Cs2CaS2O8 in R-3m / MACE-MPA-0 (machine-learned potential) / volume: 17 A^3/atom
Nb3CN2 in P-62m / TM / volume: 11 A^3/atom
ZrNb3C2N2 in No. 123 / r²SCAN-L / volume: 11 A^3/atom
SrAgSi3 in No. 42 / HSE06 / volume: 20 A^3/atom